DFT-PBEsol predicts that the neutral Si vacancy (site 3 of 5) in Si₅C [P2/m, monoclinic] (24-atom simulation cell, Si-rich chemical potentials) has a formation energy of 1.0 eV.